| formula | space group | system | theory | result |
|---|---|---|---|---|
| GaAlN2 | R3m | +1% biaxial strain in the (0001) plane | r2SCAN | volume 11.1 Å³ per atom |
| Ir$_2$CoAl$_4$ | R$\bar{3}$m | - | HSE06 | volume 14.2 Å³ per atom |
| CrAl$_2$ScN | P4/mmm | same cell size and shape as CrFe$_2$ScN | PBEsol | net magnetic moment 0.00 μB per atom |
| Pb2ZnO2I2 | C2/m | - | rVV10 | volume 25.0 Å³ per atom |
| IrZn$_2$ | Fm$\bar{3}$m | - | LDA | density of states within about 0.2 eV of the Fermi level 0.355 states/eV per atom; mean Fermi velocity 6.779 10⁵ m/s |
| Sc9NiPd2 | Immm | - | r2SCAN | volume 20.8 Å³ per atom |
| Cd$_3$HgS$_4$ | R3m | - | r²SCAN0 | calculated band gap 2.34 eV |
| ordered K0.5Rb1.5PtH2 | P-4m2 | uniaxial strain ε = -1.6% along [100] | r²SCAN+D3(BJ) | mean electronic relative permittivity 3.228; long-wavelength refractive index (mean over directions) 1.797 |